Co2PtAl4 in Imm2, no. 44 / DFT-PBEsol / bulk modulus: 154 GPa